{"formula": "Sc3HfAg4", "sg": "I4/mmm", "case": "I4/mmm-ordered, unlike-pair fraction 50%", "xc": "PET-OMat-S (machine-learned potential)", "transverse speed of sound in a polycrystal [km/s]": 1.784, "elastic Debye temperature [K]": 219.8}
{"formula": "AgRu7", "sg": "Fm-3m", "xc": "optB86b-vdW", "remark": "doubtful: it includes the strain energy of another functional's geometry", "formation energy [eV per atom]": 0.37}
{"formula": "MoAl2", "sg": "I4/mmm", "xc": "HISS", "remark": "without LO-TO splitting", "highest zone-center phonon [cm⁻¹]": 336}
{"formula": "ordered Ba0.5Ca0.5HfO3", "sg": "Pmm2", "xc": "DFT (PBEsol)", "formation energy [eV per atom]": -3.45}